First-principles data

Q: What does transition-state theory on r²SCAN+rVV10 give for the reaction O-H* + Ru(chd)(CO)3 → O-Ru(CO)3(chd·H)* (Ru(chd)(CO)3 = tricarbonyl(1,3-cyclohexadiene)ruthenium) at a full inhibitor layer of (dimethylamino)trimethylsilane (bound by SiMe3(NMe2) + H* → SiC3H9* + C2H7N; 2.8 per nm²) on amorphous SiO2 film surface with an areal OH density of 4.1/nm² (A = 1.45 nm², P = 10 Pa) (remark: not checked against measurements; from a constrained structure, not a true saddle; one patch of a glass that a learned potential made; the final products' energy is unknown; the slab has a lower form; with estimated vibrations)?
A: The log10 of the site-normalised net rate (s⁻¹) at 150 °C, parallel reactions not considered is -50.2, the log10 of the site-normalised net rate (s⁻¹) at 250 °C, parallel reactions not considered is -41.0 and the log10 of the site-normalised net rate (s⁻¹) at 350 °C, parallel reactions not considered is -34.7.

Task: estimate the transition-state theory on r²SCAN+rVV10 result for the reaction O-H* + HfCpCl3 → O-HfCl3* + CpH (HfCpCl3 = trichloro(cyclopentadienyl)hafnium) on amorphous HfO2 film surface with an areal OH density of 6.7/nm² (A = 1.19 nm², P = 10 Pa) (remark: this method missed its lab check on sticking probabilities; one patch of a glass that a learned potential made).
Answer: log10 of the site-normalised net rate (s⁻¹) at 150 °C, parallel reactions not considered 1.4, log10 of the site-normalised net rate (s⁻¹) at 250 °C, parallel reactions not considered 3.6, log10 of the site-normalised net rate (s⁻¹) at 350 °C, parallel reactions not considered 4.0 and log10 of the site-normalised net rate (s⁻¹) at 450 °C, parallel reactions not considered 4.0

Task: estimate the transition-state theory on ωB97M-V//r²SCAN+rVV10 result for the reaction OH* + PhCOOH → C7H5O2* + H2O (PhCOOH = benzoic acid) on amorphous Al2O3 film surface with an areal OH density of 7.2/nm² (A = 1.11 nm², P = 10 Pa) (remark: r2SCAN+rVV10 missed its lab check on sticking probabilities; a lower path may exist; an unconfirmed saddle; includes a surface proton's move; one patch of a glass that a learned potential made; other bonds change too; the slab has a lower form; with estimated vibrations).
Answer: log10 of the site-normalised net rate (s⁻¹) at 150 °C, parallel reactions not considered 4.4, log10 of the site-normalised net rate (s⁻¹) at 250 °C, parallel reactions not considered 4.3, log10 of the site-normalised net rate (s⁻¹) at 350 °C, parallel reactions not considered 4.3 and log10 of the site-normalised net rate (s⁻¹) at 450 °C, parallel reactions not considered 4.2

Task: estimate the transition-state theory on rev-vdW-DF2//r²SCAN+rVV10 result for the reaction [C2H3O2]* + Mo(cht)(CO)3 → [C2H3O2]Mo(cht)(CO)2* + CO (Mo(cht)(CO)3 = tricarbonyl(cycloheptatriene)molybdenum) at a full inhibitor layer of acetic acid (bound by AcOH + NH2* → C2H3O2* + NH3; 4.3 per nm²) on amorphous Si3N4 with 4.3 NH2 and 4.3 NH per nm² (1.16 nm² cell, gas at 10 Pa) (remark: not checked against measurements; an unconfirmed saddle; its edge-sharing tetrahedra may be unusually reactive; one patch of a glass that a learned potential made; the slab has a lower form; with estimated vibrations).
Answer: log10 of the site-normalised net rate (s⁻¹) at 150 °C, parallel reactions not considered -14.5, log10 of the site-normalised net rate (s⁻¹) at 250 °C, parallel reactions not considered -11.9 and log10 of the site-normalised net rate (s⁻¹) at 350 °C, parallel reactions not considered -10.2

Task: estimate the transition-state theory on r²SCAN+rVV10 result for the reaction Ru(tmm)(CO)3 → Ru(tmm)(CO)2* + CO* (Ru(tmm)(CO)3 = tricarbonyl(trimethylenemethane)ruthenium) at a full inhibitor layer of trimethoxy(propyl)silane (bound by Si(nPr)(OMe)3 → SiC5H13O2* + CH3O*; 1.7 per nm²) on pristine TiN(100) (A = 1.78 nm², P = 10 Pa) (remark: not checked against measurements; its electronic state is in doubt; no saddle was found; the product can fall back, so it assumes a further step that takes 1 s; the products lie above the transition state; with estimated vibrations).
Answer: log10 of the site-normalised net rate (s⁻¹) at 150 °C, parallel reactions not considered -16.0, log10 of the site-normalised net rate (s⁻¹) at 250 °C, parallel reactions not considered -15.6 and log10 of the site-normalised net rate (s⁻¹) at 350 °C, parallel reactions not considered -15.2

Q: What does transition-state theory on rev-vdW-DF2//r²SCAN+rVV10 give for the reaction [C6H12BO2]* + MoCl5 → Cl* + [C6H12BO2]MoCl4* at a full inhibitor layer of pinacolborane (bound by HBpin → BC6H12O2* + ½ H2; 2.6 per nm²) on clean Mo(110) surface (A = 1.54 nm², P = 10 Pa) (remark: not checked against measurements; each molecule is taken to wait as the bound ion; from a constrained structure, not a true saddle; the adsorbed precursor is ionized, so this holds only at about one per cell; the final products' energy is unknown; with estimated vibrations)?
A: The log10 of the site-normalised net rate (s⁻¹) at 250 °C, parallel reactions not considered is -23.8, the log10 of the site-normalised net rate (s⁻¹) at 400 °C, parallel reactions not considered is -16.4 and the log10 of the site-normalised net rate (s⁻¹) at 550 °C, parallel reactions not considered is -13.4.

Task: estimate the transition-state theory on r²SCAN+rVV10 result for the reaction MoOCl4 → MoOCl3* + Cl* at a full inhibitor layer of bis(dimethylamino)dimethylsilane (bound by SiMe2(NMe2)2 → SiC4H12N* + C2H6N*; 1.3 per nm²) on clean W(110) surface (A = 1.48 nm², P = 10 Pa) (remark: not checked against measurements; from a constrained structure, not a true saddle; other bonds change too; with estimated vibrations).
Answer: log10 of the site-normalised net rate (s⁻¹) at 250 °C, parallel reactions not considered 4.2, log10 of the site-normalised net rate (s⁻¹) at 400 °C, parallel reactions not considered 4.1 and log10 of the site-normalised net rate (s⁻¹) at 550 °C, parallel reactions not considered 4.1

Task: estimate the transition-state theory on HSE06-D3(BJ)//r²SCAN+rVV10 result for the reaction O-H* + AlMe2(OiPr) → O-AlMe(OiPr)* + CH4 (AlMe2(OiPr) = isopropoxodimethylaluminium) on OH-covered Cu2O(100) (5.6 bridging OH per nm²), a model for native Cu oxide (A = 1.43 nm², P = 10 Pa) (remark: r2SCAN+rVV10 missed its lab check on sticking probabilities; includes a rearrangement of the surface; with estimated vibrations).
Answer: log10 of the site-normalised net rate (s⁻¹) at 150 °C, parallel reactions not considered 4.4, log10 of the site-normalised net rate (s⁻¹) at 250 °C, parallel reactions not considered 4.3, log10 of the site-normalised net rate (s⁻¹) at 350 °C, parallel reactions not considered 4.3 and log10 of the site-normalised net rate (s⁻¹) at 450 °C, parallel reactions not considered 4.3